r2SCAN, harmonic run on HLi4Si2 in Cmmm, No. 65 finished: lowest Γ-point optical phonon frequency (r2SCAN, negative if imaginary) = 154 cm-1, maximum Γ-point phonon frequency ω_max (r²SCAN, no non-analytic term correction) = 1058 cm-1, lowest r2SCAN phonon frequency at zone-boundary points q = G/2 (negative if imaginary) = -60 cm-1, max. imag. phonon freq. (r2SCAN, listed as negative, 0 if none) = -60 cm-1, highest phonon frequency calculated with r2SCAN = 1084 cm-1
derived from displacements and Berry phases for the dielectric response (r2SCAN+U) run on BaSr3Mn4O12 in P-6m2 finished: mean infrared-active phonon frequency = 77 cm-1